First-principles data

1. TiCrS$_4$ (titanium chromium sulfide) (P2/m): rev-vdW-DF2 lattice constant a 5.568 Å, lattice constant b 3.353 Å, lattice constant c 5.665 Å, density 3.582 g/cm³, mean distance to the nearest neighbour 2.360 Å, β of the conventional cell 90.22 °